Calculated properties

At the DFT-PBEsol level, a single Cu adatom on Al(111) with In in a quarter of its top layer (remark: not checked against measurements; the adatom is metastable, as it's lower once it enters or rearranges the surface; the added element's arrangement is assumed) shows a surface exchange barrier of 0.368 eV.